First-principles data

DFT-PBEsol predicts that the band of the umbrella of CH3 bonded to N (one mode per cell) at the reacting site before the step O-Hf(NEtMe)(OH)2* + H2O → O-Hf(OH)3* + HNEtMe (earlier: Hf(NEtMe)4 binds at O-H and loses NEtMe as HNEtMe, then H2O replaces the grafted group's NEtMe with OH, releasing HNEtMe (twice)) on α-cristobalite SiO2(101) with 4.9 single silanols per nm² (1.6 nm² cell) (remark: not checked against measurements) has an infrared band strength per cell for out-of-plane polarisation of 4.8 km/mol.